formula & space group & system & theory & remark & result \\
\hline
NiCu3Ag2 & P-3m1 & - & PET-OMat-S (machine-learned potential) & - & K$_0$ 126 GPa \\
Bi$_3$AsSe$_3$Te$_3$ & R3m & - & optB86b-vdW & - & calculated band gap 0.39 eV \\
HfHgF$_6$ & R$\bar{3}$ & - & r²SCAN & doubtful: it relaxed to a cell whose proportions differ from the given one's by over 8% & Debye characteristic temperature from elastic data 158.6 K \\
aluminum niobate (AlNbO$_4$) & P2/c & (100) biaxial strain, ε = -2% & LDA & - & E$_{strain}$ 4.515 meV per atom; average in-plane stress (tensile positive) -2.896 GPa \\
Ruddlesden-Popper Zn$_2$K$_3$F$_7$ & - & (100) biaxial strain, ε = +1.6% & HSE & - & calculated band gap 6.52 eV \\
1:2 ordered perovskite barium calcium tantalate & - & - & MACE-MPA-0 (machine-learned potential) & without LO-TO splitting & highest optical phonon frequency at Γ 783 1/cm \\
K$_2$Mg$_2$SbBi & P4mm & - & r2SCAN+rVV10 & doubtful: it includes the strain energy of another functional's geometry & enthalpy of formation -0.67 eV atom⁻¹ \\
VZrC & P2$_1$/m & - & GGA-PBEsol & - & DOS within ~0.2 eV of E$_F$ 0.831 states/eV per atom; Drude plasma energy ħω_p averaged over directions 3.222 eV; (ρλ)_avg over directions 12.41 10⁻¹⁶ Ω m² \\
Zn$_2$HgCdSe$_4$ & P3m1 & - & r²SCAN & - & lowest ω$_{opt}$(Γ) (< 0 if imaginary) 20.42 1/cm \\
PbNa$_2$I$_4$ & Cmmm & (001) biaxial strain, ε = +1.2% & r²SCAN & - & a-axis lattice constant 9.249 angstrom; length of lattice vector b 13.19 angstrom; lattice constant c 4.569 angstrom; mass density 4.533 g/cm³; mean NN distance 3.250 angstrom; minimum distance from Na to its nearest neighbors 3.251 angstrom \\
YCa$_2$N$_2$ & C2/m & - & PET-OMat-S (machine-learned potential) & - & frequency of the highest optical mode at Γ in the computed cell 509.7 1/cm \\
InGaSbAs & Cc & - & optB88-vdW & doubtful: it includes the strain energy of another functional's geometry & ΔE$_{mix}$ vs. I$\bar{4}$2d InGaAs$_2$ and I$\bar{4}$2d InGaSb$_2$ 10.97 meV per atom \\
Nb$_2$TiSi$_2$C$_5$ & P3m1 & - & LDA & - & DOS within ~0.2 eV of E$_F$ 0.378 states/eV per atom \\
Ga$_2$CuPd$_2$Sc & P$\bar{3}$m1 & - & N12 & - & DOS within ~0.2 eV of E$_F$ 0.462 states/eV per atom \\
Pt3Au6ZnHg2 & Cmm2 & - & LDA & doubtful: it includes the strain energy of another functional's geometry & ΔE$_{mix}$ vs. P4mm PtAu$_2$Zn and P4mm PtAu$_2$Hg 16.75 meV per atom \\
SnPb$_2$S$_2$Se & P3m1 & - & HSEsol & - & calculated band gap 0.28 eV \\
Al$_4$Cu & R$\bar{3}$m & in the unit cell of AgAl$_4$ & GGA-PBEsol & - & DOS within ~0.2 eV of E$_F$ 0.411 states/eV per atom; Drude plasma energy ħω_p averaged over directions 8.958 eV; ab-plane unscreened plasma frequency 9.260 eV; intraband plasma frequency ω$_p$ (E ∥ c) 8.322 eV; (ρλ)_avg over directions 7.388 10⁻¹⁶ Ω m²; resistivity–mean free path product in the basal plane 6.900 10⁻¹⁶ Ω m² \\
wurtzite zinc sulfide & - & -1.6% [11$\bar{2}$0] uniaxial strain & Stillinger-Weber (force field) & - & E$_{strain}$ 1.175 meV per atom; uniaxial stress (tension positive) -1.220 GPa \\
rock-salt InSe & Fm-3m & - & LDA & - & mean atomic volume 23.8 Å³ per atom \\
Ga$_2$LaBaO$_6$ & Fm$\bar{3}$m & - & LDA & - & mean atomic volume 12.0 Å³ per atom \\
Mg$_6$Se$_5$O & P31m & - & r²SCAN & - & electron effective mass 0.24 mₑ \\
MgZn5S2Se4 & Cm & -1.5% uniaxial strain along [001] & r²SCAN & without LO-TO splitting & highest optical phonon frequency at Γ 354 1/cm \\
ZnAu$_6$Mo & P4/mmm & - & MACE-MPA-0 (machine-learned potential) & - & K$_0$ 130 GPa \\
TiCu$_4$Te$_4$ & I$\bar{4}$2m & under an applied pressure of 4 GPa & GGA-PBEsol & doubtful & static relative permittivity 14.8 \\